First-principles data

LDA+U run on FeZnPb₂O₆ [#146], +3% uniaxial strain along [0001] finished: density of states within about 0.2 eV of the Fermi level = 0.416 states/eV per atom, spin polarisation near the Fermi level = 17.60 %, largest spin moment on one atom = 3.539 μB
r2SCAN+D3(BJ) run on C₁₄H₈Se₂ [#61], at 1 GPa finished: hole mass (harmonic mean over directions) = 1.283 m_e
r2SCAN run on Au₂LiSb [#123] finished: volume = 19 Å³/atom
HSE06 run on HgZnTe₂ [#156] finished: theoretical smallest direct gap = 0.713 eV
GAM run on In₃Al₄AsBi₆ [#160], +1.6% uniaxial strain along [0001] finished: volume = 37 Å³/atom
r2SCAN run on Hf₃Co₂Cu₃ [#189] finished: volume = 15 Å³/atom
r2SCAN run on Ga₂Al₅N₄Bi₃ [#160] finished: volume = 18 Å³/atom
SevenNet-0+D3(BJ) (machine-learned potential) run on MgZn₂S₃ [#20] finished: energy relative to the I-4m2 order = 0.746 meV/atom
r2SCAN run on Zn₂Cd₂S₂SeTe [#5] finished: onset of strong absorption (10 per μm) = 2.983 eV, reflectance at 589 nm = 22.25 %, refractive index at 589 nm = 2.760, extinction coefficient at 589 nm = 0.246, refractive index at 193 nm = 1.972, extinction coefficient at 193 nm = 1.976
r2SCAN run on Sr2TiSnO6 [Fm-3m] finished: formation energy = -3.0 eV/atom
r2SCAN run on Ta3PdAu2Zn6 [Cmmm] finished: density = 12.87 g/cm³, mean distance to the nearest neighbour = 2.723 Å, lattice constant a = 4.049 Å, lattice constant b = 12.12 Å, lattice constant c = 7.547 Å, mean distance from the Pd site to its 12 nearest neighbours = 2.751 Å
rigid-ion Morse (force field) run on inverse spinel Mg₂TiO₄ [#74], -1.5% biaxial strain in the (001) plane finished: volume = 11 Å³/atom